We ran r2SCAN on Al5P4As in Imm2 (remark: doubtful) and found that its me* is 0.32 m0.
When rhombohedral LaLiS2 in R3m is calculated with WC (remark: doubtful), the me* is 1.11 m0.
We ran WC on Ca6SeS5 in P-62m and found that its me* is 0.50 m0.
We ran PBEsol on hexagonal ScFrTe2 in P63/mmc and found that its me* is 0.52 m0.
When monoclinic BiLaLi2Te4 in P2/m is calculated with r2SCAN, the me* is 0.28 m0.
When K2CdSiS3Te in Cm is calculated with rev-vdW-DF2, the me* is 0.24 m0.
When trigonal HgPbSSe in P3m1 is calculated with r2SCAN (remark: doubtful), the me* is 0.26 m0.
We ran rSCAN on CsAlSi in P-6m2 and found that its me* is 0.25 m0.
When cubic SrKP in F-43m is calculated with vdW-DF2, the me* is 0.22 m0.
When rhombohedral ZrSnBr6 in R-3 is calculated with WC, the me* is 0.52 m0.
When tetragonal InSc2YN4 in I4/mmm is calculated with PBEsol, the me* is 0.30 m0.
When trigonal YCsSe2 in P-3m1 is calculated with PBEsol, the me* is 0.46 m0.
We ran AM05 on tetragonal Sr4PBiO in I4mm and found that its me* is 0.23 m0.
When rhombohedral GaAlMg3S6 in R3m is calculated with r2SCAN+D4, the me* is 0.40 m0.
We ran TASK on tetragonal AlGa2InSb4 in P-42m and found that its me* is 0.06 m0.
When tetragonal RuCaSr2S6 in I4/m is calculated with HSE06, the me* is 0.52 m0.
When rhombohedral PbLiSeI in R3m is calculated with PBEsol, the me* is 0.29 m0.
When tetragonal PbSr4S5 in I4/m is calculated with GLLB-SC, the me* is 0.33 m0.
We ran r2SCAN on Sn3GeS8 in P1 and found that its me* is 0.39 m0.
We ran TASK on monoclinic InAgCaSe3 in Cm and found that its me* is 0.29 m0.
When monoclinic Ca2CN2Cl2 in C2/m is calculated with PBEsol, the me* is 1.32 m0.
We ran r2SCAN+SOC on monoclinic PdTlRbF3Br in Pm (remark: doubtful) and found that its me* is 1.41 m0.
We ran LDA on trigonal HfTlLiF6 in P312 and found that its me* is 0.95 m0.
We ran PBEsol on monoclinic Y2H2O2SeS in Pm and found that its me* is 1.52 m0.